Calculations on Ba₂Ag₂In (space group #127) with r²SCAN yield a λ_dip (reflectance) of 400 nm and a reflectivity at the bottom of the spectral dip of 43 %. Calculations on Na₃BaSr₂Sb₃ (space group #38) with r2SCAN+rVV10 yield a barium electric field gradient (Vzz) of 9.23 ×10²¹ V/m², a ηQ(Ba) of 0.15, a magnitude of CQ(Ba) of 52.6 MHz, a maximum barium nuclear quadrupole resonance (NQR) frequency of 26.4 MHz, a strontium electric field gradient (Vzz) of 4.69 ×10²¹ V/m² and a ηQ(Sr) of 0.05. Calculations on C12H20N2O2S (space group P21) with r2SCAN+rVV10 yield a ⟨q_Bader⟩(C) of 0.33 e, a ⟨q_Bader⟩(H) of 0.04 e, a ⟨q_Bader⟩(O) of -1.22 e, a ⟨q_Bader⟩(N) of -1.39 e and a ⟨q_Bader⟩(S) of 0.38 e. Calculations on Co₄B₆O₁₃ (space group #217) with r2SCAN+U yield a total magnetic moment per atom of 0.00 μ_B/atom. Calculations on Hg₃Se₂F₂ (space group #199) with r²SCAN yield an average volume per atom of 21.5 Å3/atom. With r2SCAN+rVV10, we obtain for BiIn₃S₆ (space group #11) a rigidity modulus of 21.6 GPa, a Young's modulus of 54.9 GPa, a Poisson ratio of 0.27, a mass density of 5.37 g/cm^3, a bulk modulus (K) of 31.9 GPa and an elastic anisotropy index Aᵁ of 1.6. Calculations on ScCoRuSi₂ (space group #119) with r²SCAN yield a lightness (L*) of 73, an a* value of 4, a CIELAB b* of 3 and a CIELAB chroma C* of 5. With r²SCAN, we obtain for ScGaS₃ (space group #62) an E_f of -1.50 eV atom⁻¹. With r²SCAN, we obtain for Fe₃Ni₂N (space group #213) a saturation magnetization of 1.80 T and a spin polarisation at the Fermi level of -86 %. With r²SCAN, we obtain for ZrPdZn (space group P63/mmc) an average volume per atom of 16.6 Å3/atom. With r²SCAN, we obtain for Mn₂Fe₂Co₂GaAl (space group #115) a rigidity modulus of 100 GPa, a Young's modulus of 239 GPa, a Poisson ratio of 0.19, a mass density of 7.52 g/cm^3, a bulk modulus (K) of 130 GPa and an elastic anisotropy index Aᵁ of 0.82. With r²SCAN, we obtain for PbAlTeO₆ (space group #163) a visible transmittance T_vis at a film thickness of 10 nm of 81 %, a spectral width of the hyperbolic regime of 0.20 eV and an average interband contribution to Im(ε) in the 800–2500 nm range of 0.00. Calculations on PdAu₁₅ (space group #187) with r²SCAN (remark: metallic, and in good metals electrons carry most of the heat) yield a bulk modulus divided by modulus of rigidity of 6.62, a longitudinal wave speed cL of 3.19 km s⁻¹, a sound velocity vT (shear mode) of 1.13 km s⁻¹, a mean acoustic wave velocity of 1.28 km s⁻¹, a TD of 148 K and a minimum phonon thermal conductivity of 0.45 W/(m K). With r²SCAN, we obtain for Pd₆PtIn (space group #12) a bulk modulus B0 of 183 GPa. With r2SCAN+rVV10 shifted to the HSE06 gap, we obtain for Ac(OH)Br₂ (space group #11) a direct optical absorption onset E_onset at 1 μm⁻¹ of 5.87 eV, a calculated offset of the absorption onset above the band gap of 0.56 eV, a direct optical absorption onset E_onset at 10 μm⁻¹ of 6.51 eV, an α_dir(589 nm) of 0.00 per μm and a maximum theoretical PV efficiency for a 0.5-micrometer-thick absorber (direct absorption only) of 0.0 %. Calculations on Ba₅NbN₅ (space group #57) with r²SCAN yield a hole effective mass along c of 2.1 m₀, an a-axis hole effective mass of 4.2 m₀ and a hole effective mass along b of 15 m₀. Calculations on HoCo₃Cu₂ (space group #191) with r²SCAN yield a lightness (L*) of 80, an a* value of 0.00, a CIELAB b* of 2 and a CIELAB chroma C* of 2. With r2SCAN+rVV10, we obtain for Cu₂(NO₃)₄·5H₂O (space group #15) an average volume per atom of 9.1 Å3/atom. With r2SCAN+rVV10, we obtain for C3H6K2N10O4 (space group P-1) an E_f of -0.42 eV atom⁻¹. With r²SCAN, we obtain for Sc₄PNS₂ (space group #10) a calculated band-gap energy of 0.00 eV. With r2SCAN shifted to the HSE06 gap, we obtain for NH4LiSO4 (space group Pna21) a refractive index n (λ → ∞) of 1.51, an optical dielectric constant of 2.29, a RI at 589 nm of 1.52, a long-wavelength birefringence of 0.016, a birefringence (λ = 589 nm) of 0.017 and a V-number of 85. In the lab, it shows a refractive index of 1.437 (at 589 nm, only one index listed) and a size of the birefringence of 0.002 (single crystal, at 589 nm). With r²SCAN, we obtain for K₂Er₄Cu₄S₉ (space group #12) (remark: 4f levels left out) an E_hull of 0.0 meV/atom and a mass density of 5.43 g/cm^3. With r²SCAN, we obtain for Ba₃HfTi₂O₉ (space group #164) a hole effective mass mh* in the (001) plane of 2.0 m₀ and a hole effective mass along c of 2.1 m₀. With r2SCAN+rVV10, we obtain for ZnMoTeO₆ (space group #18) a calculated minimum direct band gap of 3.32 eV and a calculated Eg^SOC of 3.23 eV. Calculations on the 193Ir Mössbauer spectrum of Sr3Ir2O9 (space group R-3c) with r²SCAN yield a δIS (Ir, rel. to Ir metal) of 0.91 mm/s. Calculations on Li₂HfF₆ (space group #162) with r²SCAN yield an n-type DOS effective mass of 11 m₀, a NC (300 K) of 9.5e+20 cm^-3, a splitting between the lowest and second-lowest conduction bands of 0.03 eV, a hole mass of 6.4 m₀, a DOS effective mass m*_DOS (holes) of 10 m₀ and a NV (300 K) of 8.2e+20 cm^-3. With r2SCAN+rVV10 shifted to the HSE06 gap, we obtain for RaSeS₂ (space group #113) a calculated offset of the absorption onset above the band gap of 0.30 eV, a direct optical absorption onset E_onset at 10 μm⁻¹ of 3.56 eV, an α_dir(589 nm) of 0.00 per μm and a maximum theoretical PV efficiency for a 0.5-micrometer-thick absorber (direct absorption only) of 9.7 %. With r²SCAN, we obtain for Ca₃PtP₂ (space group #62) an electron effective mass along the b axis of 0.67 m₀, a conduction-band effective mass along c of 0.70 m₀ and a me* along a of 1.1 m₀. Calculations on YSc₄Pd₅ (space group #123) with r²SCAN yield a R(450 nm) of 28 %, a R(550 nm) of 42 %, a R(633 nm) of 59 % and a R(650 nm) of 62 %. With r²SCAN, we obtain for Sr₂Pd₃CuSi₂ (space group #156) an average Bader volume of Sr of 20.1 Å³, an average Bader volume of Pd of 22.9 Å³, an average Bader volume of Cu of 17.1 Å³ and an average Bader volume of Si of 20.2 Å³. With r²SCAN, we obtain for CaYIr (space group #12) a C46 of -2.0 GPa. With r²SCAN, we obtain for Tl₂PdPt₃S₆ (space group #164) a thallium electric field gradient (Vzz) of -20.0 ×10²¹ V/m², a ηQ(Tl) of 0.00, a sulfur electric field gradient (Vzz) of -5.40 ×10²¹ V/m², a ηQ(S) of 0.21, a magnitude of CQ(S) of 9.06 MHz and a maximum sulfur nuclear quadrupole resonance (NQR) frequency of 4.57 MHz.